Computed values

* KTl2MoCl6 (R-3m): r²SCAN+U+rVV10 energy of formation -1.44 eV per atom
* FeAl6Ge2 (P-62m): DFT-r2SCAN energy of formation -0.02 eV per atom